{"formula": "NbAg2 intermetallic", "sg": "P6/mmm", "xc": "DFT-PBEsol", "D(E) averaged from about 0.4 eV below to about 0.4 eV above EF [states/eV per atom]": 0.389, "frequency of the highest optical mode at Γ in the computed cell [cm^-1]": 220.8}
{"formula": "ordered V5In0.5Ga0.5", "sg": "C2/m", "xc": "optB88-vdW", "D(E) averaged from about 0.4 eV below to about 0.4 eV above EF [states/eV per atom]": 1.010}
{"formula": "tungsten niobium silicide W3NbSi8", "sg": "P4/mmm", "xc": "AM05", "D(E) averaged from about 0.4 eV below to about 0.4 eV above EF [states/eV per atom]": 0.195}
{"formula": "Ru2Ni2CaBaGe4", "sg": "C222", "xc": "DFT-HSE06", "D(E) averaged from about 0.4 eV below to about 0.4 eV above EF [states/eV per atom]": 0.282, "frequency of the highest optical mode at Γ in the computed cell [cm^-1]": 286.1, "E_mix (ref. CaNiRuGe2 and BaNiRuGe2, both I-4m2) [meV atom⁻¹]": 41.40}
{"formula": "YTi2Ir2 intermetallic", "sg": "Fmmm", "xc": "rMS-RPBEl", "D(E) averaged from about 0.4 eV below to about 0.4 eV above EF [states/eV per atom]": 0.865}
{"formula": "Sc3NiAl4 intermetallic", "sg": "Im-3m", "xc": "WC", "D(E) averaged from about 0.4 eV below to about 0.4 eV above EF [states/eV per atom]": 0.684}
{"formula": "RuIrNi2Si8", "sg": "P4/mmm", "xc": "BLYP", "D(E) averaged from about 0.4 eV below to about 0.4 eV above EF [states/eV per atom]": 0.317}
{"formula": "ordered Pt5Sn0.5Ge0.5", "sg": "P-1", "xc": "AM05", "D(E) averaged from about 0.4 eV below to about 0.4 eV above EF [states/eV per atom]": 0.825}
{"formula": "La6AsP3Se2", "sg": "C2", "case": "biaxially strained by +1.6% in the (100) plane", "xc": "DFT-HSE06", "D(E) averaged from about 0.4 eV below to about 0.4 eV above EF [states/eV per atom]": 0.280, "energy difference ΔE with respect to the unstrained lattice [meV atom⁻¹]": 5.523, "mean in-plane stress σ∥ (positive = tensile) [GPa]": 1.947}
{"formula": "Au2Ge2BiSb", "sg": "Pm", "xc": "DFT-PBEsol", "D(E) averaged from about 0.4 eV below to about 0.4 eV above EF [states/eV per atom]": 0.453, "frequency of the highest optical mode at Γ in the computed cell [cm^-1]": 159.1, "E_mix (ref. AuGeBi and AuGeSb, both P3m1) [meV atom⁻¹]": 4.693}
{"formula": "Ti4C", "sg": "Pm-3m", "xc": "WC", "D(E) averaged from about 0.4 eV below to about 0.4 eV above EF [states/eV per atom]": 1.426}
{"formula": "AlRu intermetallic", "sg": "P4/mmm", "xc": "r2SCAN+SOC", "D(E) averaged from about 0.4 eV below to about 0.4 eV above EF [states/eV per atom]": 0.725}
{"formula": "Mn2PrSiGe", "sg": "Cmcm", "xc": "DFT-PBEsol", "remark": "doubtful", "D(E) averaged from about 0.4 eV below to about 0.4 eV above EF [states/eV per atom]": 1.667, "spin polarization ratio near the Fermi energy [%]": 53.69, "largest local magnetic moment (spin contribution) [μB]": 1.707}
{"formula": "LaGdCo6B4", "sg": "P6/mmm", "xc": "BEEF-vdW", "D(E) averaged from about 0.4 eV below to about 0.4 eV above EF [states/eV per atom]": 0.634, "spin polarization ratio near the Fermi energy [%]": 1.42, "largest local magnetic moment (spin contribution) [μB]": 6.754}
{"formula": "In2Al2PAs3", "sg": "C2/m", "xc": "DFT-r2SCAN", "D(E) averaged from about 0.4 eV below to about 0.4 eV above EF [states/eV per atom]": 0.389, "frequency of the highest optical mode at Γ in the computed cell [cm^-1]": 255.1, "E_mix (ref. In4PAs3 and Al4PAs3, both C2/m) [meV atom⁻¹]": 30.26}
{"formula": "titanium molybdenum zirconium nitride Ti2MoZr6N3", "sg": "C2/m", "xc": "DFT-PBEsol", "D(E) averaged from about 0.4 eV below to about 0.4 eV above EF [states/eV per atom]": 0.747, "isotropic shear modulus μ (Hill approximation) [GPa]": 63.45, "E_Hill [GPa]": 167.3, "frequency of the highest optical mode at Γ in the computed cell [cm^-1]": 704.5, "E_mix (ref. MoZr2N and TiZr2N, both Immm) [meV atom⁻¹]": -13.14, "Hill-averaged Poisson ratio": 0.318}